Computed values

Task: estimate the VASP (PBEsol with hybrid band edges) result for as-grown Ge:Ga (Ga concentration 10^19.75 cm⁻³, growth at 900 °C) (remark: in holes, at the solubility limit).
Answer: log₁₀(doping limit/cm⁻³) 20.67

Q: What does r2SCAN+rVV10 give for beta-cesium tin bromide?
A: The ρ<sub>calc</sub> is 4.29 g/cm³, the signed distance to the hull of all other phases (positive above) is 1 meV atom⁻¹ and the cohesive energy is 3.09 eV/atom.

Q: What does PET-MAD corrected by r2SCAN+rVV10, by classical dynamics give for BaAg<sub>4</sub>S<sub>3</sub> in R-3c, #167 (element: Ag, temperature: 600, vacancies: 0)?
A: The log Ag tracer diffusivity (or upper bound) in the defect-free crystal at 600 K is -5.45 log₁₀ of cm²/s, the base-10 logarithm of the silver ion conductivity (or its upper limit) in the pristine crystal at 600 K from molecular dynamics using a DFT-corrected interatomic potential is -0.26 S/cm and the activation energy for Ag diffusion in the perfect crystal from MD with a DFT-corrected potential is 0.24 eV.

Q: What does r2SCAN+rVV10 give for α-silver aluminate?
A: The net spin moment is 0.00 μB per atom.